compound, system, functional, new Al-N bond length in the product [Å], new Cl-Al bond length in the product [Å]
clean AlN(0001̄)-(2×2) surface with Al adatoms, "reaction AlCl3(g) → AlCl2* + Cl* (dissociative adsorption; AlCl2 goes to the N rest atom and Cl to the Al adatom) at an adatom and the nearest rest atom (bare Al and bare N), 1.00 nm² cell", r2SCAN+rVV10, 1.89, 2.10